Calculated properties

a-SiO₂ (4.1 OH/nm²), Si atom (in C4H11O2Si; bonded to 2 O and C, and to O of the surface) of the adsorbed product of the step O-Si(nPr)(OMe)2* + H2O → O-Si(nPr)(OH)(OMe)* + MeOH (earlier: Si(nPr)(OMe)3 binds at O-H and loses OMe as MeOH), surface concentration Γ = 0.69 nm⁻² by PBEsol ΔSCF on r2SCAN+rVV10 geometries (remark: not checked against measurements; one small patch, and a learned potential made the glass; the surface is metastable, as it has a lower form; the product may have lower forms) -> core-level Si 2p3/2 binding-energy shift (relative to Si bonded to 3 O and C in gaseous Si(nPr)(OMe)3) 0.29 eV